Simulation summary

formula  system  theory  remark  adsorption energy for molecular (undissociated) adsorption, negative if favorable [eV]
methylated a-SiO₂ representing SiOCH, with surface densities of 2.8 nm⁻² for Si-CH₃ and 1.4 nm⁻² for OH  tricarbonyl(2,3-dimethylbutadiene)ruthenium adsorbed on a full inhibitor layer of bis(dimethylamino)dimethylsilane (bound by SiMe2(NMe2)2 + H* → SiC4H12N* + C2H7N; 0.7 per nm²), surface cell area 1.45 nm²  ωB97M-V//r2SCAN+rVV10  not checked against measurements; one patch of a glass that a learned potential made; the slab may have a lower form  -0.68
amorphous Al₂O₃ with 7.2×10¹⁴ OH/cm²  pentanenitrile adsorbed, surface cell area 1.11 nm²  r2SCAN+rVV10  not checked against measurements; one patch of a glass that a learned potential made; the slab has a lower form  -1.17
pristine Ru(0001)  benzotriazole adsorbed, surface cell area 1.01 nm²  optB88-vdW//r2SCAN+rVV10  not checked against measurements  -2.46
amorphous Si₃N₄, surface groups: 4.3 NH₂/nm² + 4.3 NH/nm²  (cyclopentadienyl)tris(dimethylamido)hafnium adsorbed on a full inhibitor layer of pivalic acid (bound by tBuCOOH + NH2* → C5H9O2* + NH3; 3.4 per nm²), surface cell area 1.16 nm²  ωB97M-V//r2SCAN+rVV10  not checked against measurements; one patch of a glass that a learned potential made; the slab has a lower form  -0.88
pristine Cu(111)  MoO2Cl2 adsorbed on a full inhibitor layer of acetylacetone (enol) (bound by Hacac → C5H7O2* + ½ H2; 2.7 per nm²), less one molecule per cell,, surface cell area 1.48 nm²  optB88-vdW//r2SCAN+rVV10  not checked against measurements  -1.50
pristine W(110)  bis(tert-butylimido)bis(dimethylamido)molybdenum adsorbed on a full inhibitor layer of aniline (bound by aniline → C6H6N* + ½ H2; 2.0 per nm²), less one molecule per cell,, surface cell area 1.48 nm²  r2SCAN+rVV10  not checked against measurements  -2.56
pristine Mo(110)  Mo(CO)6 adsorbed on a full inhibitor layer of ethanol (bound by EtOH → C2H5O* + ½ H2; 5.9 per nm²), less one molecule per cell,, surface cell area 1.54 nm²  r2SCAN+rVV10  not checked against measurements; the adsorbed molecule has taken so much charge that it has all but reacted; the inhibitors move aside, over an unknown barrier; the reference layer relaxed to a lower form  -3.69
amorphous HfO2 with 6.7 OH per nm²  (cyclopentadienyl)tris(dimethylamido)hafnium adsorbed on a full inhibitor layer of butyl(dimethylamino)dimethylsilane (bound by SiMe2(nBu)(NMe2) + H* → SiC6H15* + C2H7N; 2.5 per nm²), less one molecule per cell,, 1.19 nm² cell  r2SCAN+rVV10  not checked against measurements; one patch of a glass that a learned potential made  -0.96